Formula, Space group, Method, Remark, TO phonon at Γ [cm⁻¹], measured
rock-salt potassium iodide, -, "PET-OMAD, harmonic, on a structure that the potential relaxed and DFT didn't", -, 93.1, zone-centre TO phonon 101 cm⁻¹ (table mostly at 300 K)
ceria (cerium(IV) oxide), -, r2SCAN+D3, -, 273, zone-centre TO phonon 274 cm⁻¹ (fluorite)
rock-salt lanthanum monosulphide, -, r2SCAN, -, 258, -
scheelite-type calcium molybdenum oxide, I41/a, HSE06, the highest polar mode's, 815, -
wittichenite (BiCu3S3), -, BLYP, the highest polar mode's, 303, -
CdI2-type zirconium(IV) selenide, -, HSE06+D3, the highest polar mode's, 268, -
CuFeS2, I-42d, PBE0, the highest polar mode's, 358, -
rock-salt europium monotelluride, -, vdW-DF-cx, -, 123, "zone-centre TO phonon 111.7 cm⁻¹ (2 K, IR measurements)"
CuCrO2, R-3m, HSEsol, the highest polar mode's, 718, -
spinel zinc cobaltite, -, r2SCANh, the highest polar mode's, 688, -
tetragonal copper(II) metaarsenite, P42/mbc, revPBE+D3, the highest polar mode's, 712, -
rock-salt rubidium bromide, Fm-3m, optB88-vdW, -, 94.3, zone-centre TO phonon 10.9 meV
perovskite potassium trifluoromagnesate, Pm-3m, revTPSS, the highest polar mode's, 453, -
orthorhombic palladium diselenide, Pbca, r2SCAN0, the highest polar mode's, 268, -
layered LiCoO2, R-3m, B3LYP, the highest polar mode's, 610, -
Cu3N, Pm-3m, LAK, the highest polar mode's, 632, -
scheelite-type strontium molybdate(VI), I41/a, LDA, the highest polar mode's, 816, -
HgCl, I4/mmm, LDA, the highest polar mode's, 231, -
aluminium arsenide, -, LAK, -, 362, zone-centre TO phonon 360.9 cm⁻¹ (Raman)
indium monophosphide, -, SCAN, -, 299, zone-centre TO phonon 307 cm⁻¹ (300 K)
rock-salt SnTe, Fm-3m, vdW-DF3-opt2, too near zero to be told from an imaginary frequency, 9.14, "zone-centre TO phonon 3.2 meV (rock salt, 4 K)"
cubic SrTiO3, Pm-3m, rVV10, the highest polar mode's, 521, -
1T-zirconium disulphide, -, LDA, the highest polar mode's, 326, -
rock-salt YbS, Fm-3m, r2SCAN0, -, 193, zone-centre TO phonon 195 cm⁻¹ (300 K)